Simulation summary

Compound	Symmetry	Functional	Result
AgSCl5	#74	r2SCAN+rVV10	formation energy -0.4 eV per atom
BaIrGe2 (barium iridium germanide)	#63	r²SCAN	reflectance (450 nm) 38 %; reflectance (550 nm) 39 %; reflectance (633 nm) 42 %; reflectance (650 nm) 43 %